Calculated properties

BaBe2ZnB2O6F2 [P-3, #147], neutral Zn on the Be site, 42-site supercell, all Δμ = 0 relative to the elemental phases; HSE (remark: doubtful: it includes the strain energy of another functional's geometry); formation energy 3.62 eV
In4Ga3Te6Se [P-1, #2], neutral native Se interstitial, 28-site supercell, all Δμ = 0 relative to the elemental phases; GGA-PBEsol; formation energy 1.43 eV
lanthanum titanium germanide (LaTiGe3) [P6_3/mmc, #194], neutral B interstitial defect, 30-site supercell, all Δμ = 0 relative to the elemental phases; HSE (remark: doubtful: it includes the strain energy of another functional's geometry); formation energy 2.84 eV
Nb8Ir intermetallic [Fmmm, #69], neutral Nb on the Ir site, 36-atom supercell, Nb-rich conditions; GGA-PBEsol; formation energy -0.23 eV
titanium molybdenum telluride (TiMo3Te8) [Pmm2, #25], neutral Mo vacancy (site 2 of 3), 24-site supercell, all Δμ = 0 relative to the elemental phases; DFT-LDA (remark: doubtful: it includes the strain energy of another functional's geometry); formation energy 3.09 eV
Ti6NiAl2 intermetallic [P-62m, #189], neutral Ti vacancy (13-fold site), 27-site supercell, all Δμ = 0 relative to the elemental phases; PET-OMat-S (machine-learned potential); formation energy 2.47 eV
tantalum tungsten nitride (TaW3N4) [Pmm2, #25], neutral Ta vacancy, 32-site supercell, all Δμ = 0 relative to the elemental phases; r2SCAN+D3(BJ)-ATM+SOC (remark: doubtful: it includes the strain energy of another functional's geometry); formation energy 0.39 eV
barium titanium lead oxide (Ba3Ti2PbO9) [P-3m1, #164], neutral native Pb interstitial, 30-site supercell, all Δμ = 0 relative to the elemental phases; SevenNet-0 (machine-learned potential); formation energy 5.04 eV
WMoSe2Te2 [Pmm2, #25], neutral Mo vacancy (next to 4 Se and 2 Te), 24-site supercell, all Δμ = 0 relative to the elemental phases; optB88-vdW; formation energy 3.87 eV
indium aluminum antimonide (In4Al3Sb7) [Cm, #8], neutral In vacancy (site 1 of 4), 42-site supercell, all Δμ = 0 relative to the elemental phases; r²SCAN; formation energy 2.59 eV
Ba2AgCuTe2F2 [P-4m2, #115], neutral F vacancy (site 2 of 2), 32-site supercell, all Δμ = 0 relative to the elemental phases; r²SCAN; formation energy 6.49 eV
SrPtPoO6 [P312], neutral Po interstitial, 27-atom cell, from the pure elements; r²SCAN; formation energy 2.29 eV